DFT results

Q: What does AM05 give for the (100) face of orthorhombic Ni5In in Cmmm (film thickness 5.5 Å)?
A: The density of states within about 0.2 eV of the Fermi level is 1.634 states/eV per atom, the spin polarisation near the Fermi level is -63.74 % and the largest spin moment on one atom is 0.534 μB.

Q: What does DFT (r2SCAN) give for Co substituting for Au in A15 Ta3Au in Pm-3n (1 in 8)?
A: The density of states within about 0.4 eV of the Fermi level is 1.048 states/eV per atom.

Task: estimate the hybrid DFT (HSE06) result for monoclinic Hf6Ni2CO in C2/m (remark: doubtful: it includes the strain energy of another functional's geometry).
Answer: energy of mixing from Hf3NiC and Hf3NiO in the Cmcm structure -28.52 meV/atom

Task: estimate the DD-RSH-CAM result for a neutral Cl_i center in tetragonal FeWO4Cl in P4/nmm (supercell of 28 atoms) (remark: not the ground state; doubtful).
Answer: calculated widest gap near the Fermi level 2.998 eV